DFT results

Compound; Symmetry; Case; Functional; Remark; Ionization potential [eV]; observed
trigonal Cd2NaCsSb2; P-3m1; (11-20) surface, 9.7 Å film; r2SCAN meta-GGA; -; 3.63; -
cubic GaScMg; F-43m; (110) surface, 6.8 Å film; HSE06 hybrid DFT; -; 4.06; -
RhSbS3; -; Ni at the Rh position in a sheet, 1 in 8; HISS; doubtful; 5.96; -
Ag2SnTiS4; Pmn21; (010) surface, 13.1 Å film; r2SCAN meta-GGA; -; 5.74; -
monoclinic ordered Si0.5Ge0.25Sn0.25; P2/m; (100) surface, 6.7 Å film, hydrogen-capped; GGA-PBEsol; -; 4.28; -
α-cristobalite germania; -; (101) surface, 8.2 Å film; DFT-LDA; -; 8.75; -
monoclinic BiInS; C2/m; ultrathin sheet, 3 layers; r2SCAN+D3(BJ)+SOC; -; 4.47; -
monoclinic AsSe2; C2/m; ultrathin sheet, 2 layers; r2SCAN+D3(BJ); -; 5.16; -
tetragonal TiSr2O3F2; P4/nmm; (100) surface, 7.5 Å film; HSE06 hybrid DFT; -; 6.60; -
Pb2HfRuO6; I4/m; (100) surface, 11.3 Å film; HSE06 hybrid DFT; doubtful: the cell may not be fully relaxed; 5.46; -
trigonal RhLiSe2; P-3m1; (10-10) surface, 9.8 Å film; MS2; -; 5.31; -
rhombohedral bismuth(III) telluride; R-3m; ultrathin sheet, 2 layers; r2SCAN+D3(BJ); -; 5.27; Bi2Te3 (R-3m): ionisation energy 5.3 eV (photoemission threshold)
tetragonal Pb4GeTe5; I4; (110) surface, 7.1 Å film; rev-vdW-DF2; -; 4.66; -
tetragonal ZnAl2Se4 (zinc aluminum selenide); I-42m; (101) surface, 14.6 Å film; r2SCAN+D4; -; 6.28; -
TiSnPtS6; Cm; sheet, 2 layers; HSE06 hybrid DFT; doubtful; 6.73; -
InS (indium monosulfide); -; Ga at the In position in a sheet, 1 in 18; HSE06 hybrid DFT; -; 6.76; -
monoclinic Bi2FeF8; C2/m; (010) surface, 11.0 Å film; GGA-PBEsol; -; 3.97; -
IrSnSe; P21/c; (100) surface, 11.8 Å film; HSE06 hybrid DFT; -; 4.32; -
rhombohedral AlIrF6; R-3; (10-10) surface, 4.3 Å film; r2SCAN meta-GGA; -; 7.72; -
InGeO3; P-31m; (10-10) surface, 9.2 Å film; GGA-PBEsol; -; 5.70; -
rhombohedral ordered MgSe0.5Te0.5; R3m; (11-20) surface, 19.7 Å film; TASK; -; 6.10; -
SrMoO4; Cmcm; (100) surface, 7.6 Å film; HSE06 hybrid DFT; -; 8.51; -
tetragonal AgNaC2; P4/mmm; (110) surface, 7.9 Å film; TASK; -; 5.56; -
tetragonal silver cadmium iodide; I-42m; (101) surface, 5.7 Å film; GGA-PBEsol; -; 5.97; -